r2SCAN+rVV10 run on hexagonal Nb2GaC(0001) on orthorhombic MgSiN2(010) finished: shortest distance across = 2.05 Å, interface dipole = 1.45 eV
r2SCAN+rVV10 run on P63/mmc Ru(0001) on R-3c Al2O3(0001), fit 3 finished: shortest distance across = 2.43 Å, interface dipole = 0.499 eV
r2SCAN+rVV10 run on hexagonal Ti(10-11) on cubic ZnSe(110) finished: shortest distance across = 2.46 Å, interface dipole = 0.0282 eV
r2SCAN+rVV10 run on cubic YPt2(110) on cubic ZnS(110) finished: shortest distance across = 2.31 Å, interface dipole = -0.401 eV
r2SCAN+rVV10 run on Fd-3m LuRh2(110) on Fm-3m SrO(100), fit 2 finished: shortest distance across = 2.15 Å, interface dipole = 2.91 eV
r2SCAN+rVV10 run on tetragonal MoB(001) on tetragonal SnF4(001) finished: shortest distance across = 1.37 Å, interface dipole = -2.34 eV
r2SCAN+rVV10 run on P-3m1 Ag2F(01-11) on P42/mnm SnO2(100) finished: shortest distance across = 2.02 Å, interface dipole = -1.40 eV
r2SCAN+rVV10 run on cubic Au(111) on cubic InAs(111)A finished: shortest distance across = 2.44 Å, interface dipole = 0.353 eV
r2SCAN+rVV10 run on cubic TbMg(110) on monoclinic Lu2Si2O7(110) finished: shortest distance across = 2.17 Å, interface dipole = 0.726 eV
r2SCAN+rVV10 run on Fm-3m YH2(110) on F-43m GaSb(110) finished: shortest distance across = 2.72 Å, interface dipole = -2.67 eV
r2SCAN+rVV10 run on hexagonal Ti2AlC(0001) on tetragonal CuBSe2(101) finished: shortest distance across = 2.48 Å, interface dipole = 0.658 eV
r2SCAN+rVV10 run on hexagonal Ti(10-10) on tetragonal MgSb2O6(101) finished: shortest distance across = 1.86 Å, interface dipole = -1.11 eV
r2SCAN+rVV10 run on P63/mmc V2GaC(0001) on Pna21 ZnSiN2(010), fit 2 finished: shortest distance across = 1.91 Å, interface dipole = 0.522 eV
r2SCAN+rVV10 run on Pm-3m HfIr3(100) on Fm-3m CaS(100), fit 2 finished: shortest distance across = 2.43 Å, interface dipole = 2.46 eV
r2SCAN+rVV10 run on P6/mmm ZrB2(10-11) on F-43m AlSb(110) finished: shortest distance across = 2.10 Å, interface dipole = -0.235 eV
r2SCAN+rVV10 run on Fm-3m Pt(110) on Pm-3m TlBr(110) finished: shortest distance across = 2.48 Å, interface dipole = 0.664 eV